crystal, space group, theory, remark, ΔH_f [eV per atom]
WCrO6, P4/nmm, PBEsol, -, -1.78
MgOSc₂Ti, P4/mmm, HSE06, doubtful: it includes the strain energy of another functional's geometry, -1.14
Rh3Sn4, R-3m, r2SCAN, -, -0.33
Pb₂SeTe₄Zn₃, I4mm, r2SCAN, -, -0.27
FeCo3Ni3, R3m, PBEsol, -, 0.02
Hg₂MgTe₆Zn₃, C2, PBEsol, -, -0.36
Zr2HgAl, P4/mmm, SOGGA, -, -0.42
Au2ZnSiS2Te2, C2, PBEsol, -, -0.20
AlAuV₂, I4/mmm, HSE06, -, -0.32
AlCTa₂ MAX phase, P6₃/mmc, HSE06, -, -0.67
AgAl₃Cu₃, I4mm, MS1, doubtful: it includes the strain energy of another functional's geometry, -0.18
CoHf₄Ru₃, Pmmm, LDA, doubtful, -0.67